With DFT-r2SCAN, we obtain for LaCuSi (Immm) a Si 3p electron count per atom (filled states) of 3.1 and a mean energy of the filled silicon 3p states measured from the Fermi level of -2.45 eV. With DFT-r2SCAN, we obtain for Ta2FePdSn2 (I-42d) a Sn 5s electron count per atom (filled states) of 1.3, an occupied Sn 5s band centre relative to the VBM of -7.99 eV, a Sn 5p electron count per atom (filled states) of 3.0 and an occupied Sn 5p band centre relative to the VBM of -3.01 eV. Calculations on Hf2PtZn (P4/mmm) with DFT-r2SCAN yield a Hf 5d electron count per atom (filled states) of 3.2, a mean energy of the filled hafnium 5d states measured from the Fermi level of -2.77 eV, a Pt 5d electron count per atom (filled states) of 8.9, a mean energy of the filled platinum 5d states measured from the Fermi level of -4.34 eV, a Zn 3d electron count per atom (filled states) of 9.9 and a mean energy of the filled zinc 3d states measured from the Fermi level of -7.70 eV. With r2SCAN+rVV10, we obtain for PaCl4 (protactinium tetrachloride) (I4_1/amd) a Pa 6d electron count per atom (filled states) of 2.1, a Pa 5f electron count per atom (filled states) of 1.7, an occupied Pa 5f band centre relative to the VBM of -1.52 eV, a Cl 3p electron count per atom (filled states) of 5.2 and an occupied Cl 3p band centre relative to the VBM of -3.94 eV. Calculations on RbNaCN2 (P2/c) with DFT-r2SCAN yield a Rb 4p electron count per atom (filled states) of 6.0, an occupied Rb 4p band centre relative to the VBM of -10.70 eV, a C 2p electron count per atom (filled states) of 2.0, an occupied C 2p band centre relative to the VBM of -4.50 eV, a N 2p electron count per atom (filled states) of 4.1 and an occupied N 2p band centre relative to the VBM of -2.56 eV. Calculations on YScPd4Sn2 (R-3m) with DFT-r2SCAN yield a Sn 5s electron count per atom (filled states) of 1.3, a mean energy of the filled tin 5s states measured from the Fermi level of -8.05 eV, a Sn 5p electron count per atom (filled states) of 3.0 and a mean energy of the filled tin 5p states measured from the Fermi level of -3.22 eV. Calculations on Ca5Bi6O8Cl12 (Immm) with DFT-r2SCAN yield a Bi 6s electron count per atom (filled states) of 1.8, an occupied Bi 6s band centre relative to the VBM of -7.97 eV, a Bi 6p electron count per atom (filled states) of 1.4, an occupied Bi 6p band centre relative to the VBM of -3.10 eV, an O 2p electron count per atom (filled states) of 5.0 and an occupied O 2p band centre relative to the VBM of -2.19 eV. Calculations on FrZnGaF6 (Imma) with DFT-r2SCAN yield a Zn 3d electron count per atom (filled states) of 10, an occupied Zn 3d band centre relative to the VBM of -2.96 eV, a Ga 4s electron count per atom (filled states) of 0.4, an occupied Ga 4s band centre relative to the VBM of -6.68 eV, a Ga 4p electron count per atom (filled states) of 0.6 and an occupied Ga 4p band centre relative to the VBM of -4.60 eV.